GaAl2Se3 (P-3) | G0W0 with spin-orbit coupling | calculated band gap: 2.6 eV
Sr8Bi12O25 (Pmm2) | r2SCANh | calculated band gap: 1.6 eV